compound & case & functional & remark & log10 of the equilibrium constant at 25 °C \\
\hline
aqueous equilibrium [VOF(OH)2] + HF + H2O ⇌ [VOF2(OH)(H2O)2] & - & PBE0-D3(BJ)/SMD//B3LYP-D4 with no outer waters & not checked against measurements, and ωB97M-V/SMD's mean absolute error on binding constants is 8.1 log units & 0.3 \\
TaO(OH)₃(H₂O)₂ + C₄H₆O₆ = Ta(C₄H₄O₆)(OH)₃(H₂O) + 2 H₂O (aqueous) & ligand, in any protonation state: L-tartrate & ωB97M-V/C-PCM//B3LYP-D4 with no outer waters & not checked against measurements, and ωB97M-V/SMD's mean absolute error on binding constants is 8.1 log units & 14.0 \\
reaction [TiO(H₂O)₅]²⁺ + C₆H₆O₂ ⇌ [Ti(C₆H₅O₂)(OH)(H₂O)₄]²⁺ + H₂O in aqueous solution & ligand, in any protonation state: catecholate & PBE0-D3(BJ)/SMD//B3LYP-D4 with no outer waters & not checked against measurements, and ωB97M-V/SMD's mean absolute error on binding constants is 8.1 log units & -0.9 \\
equilibrium in water between reactants [AsO₂(OH)₂]⁻ + H₄SiO₄ and products [AsO₂(H₃SiO₄)(OH)]⁻ + H₂O & ligand, in any protonation state: silicate & r2SCAN-D4/SMD//B3LYP-D4 with no outer waters & not checked against measurements, and ωB97M-V/SMD's mean absolute error on binding constants is 8.1 log units & -0.3 \\
equilibrium in water between reactants [VO₂(OH)₂]⁻ + C₃H₄O₄ and products [VO₂(C₃H₂O₄)(H₂O)]⁻ + H₂O & ligand, in any protonation state: malonate & LC-ωPBE-D3(BJ)/SMD//B3LYP-D4 with no outer waters & not checked against measurements, and ωB97M-V/SMD's mean absolute error on binding constants is 8.1 log units & 2.2 \\
aqueous equilibrium [WO3(OH)]⁻ + Cl⁻ + H2O + H⁺ ⇌ [WO2Cl(OH)2(H2O)]⁻ & - & r2SCAN-D4/SMD//B3LYP-D4 with no outer waters and a literature proton hydration energy & not checked against measurements, and ωB97M-V/SMD's mean absolute error on binding constants is 8.1 log units & 7.0 \\
the aqueous equilibrium [Sb(OH)3] + NH2OH ⇌ [Sb(NH2OH)(OH)3] & ligand, in any protonation state: hydroxylamine & DLPNO-CCSD(T)/CBS//B3LYP-D4 plus ωB97M-V/SMD solvation with no outer waters & not checked against measurements, and ωB97M-V/SMD's mean absolute error on binding constants is 8.1 log units & -4.1 \\
equilibrium in water between reactants [SiO(OH)₃]⁻ + H₄SiO₄ and products [Si(H₂SiO₄)(OH)₃]⁻ + H₂O & ligand, in any protonation state: silicate & ωB97M-V/C-PCM//B3LYP-D4 with no outer waters & not checked against measurements, and ωB97M-V/SMD's mean absolute error on binding constants is 8.1 log units & 4.5 \\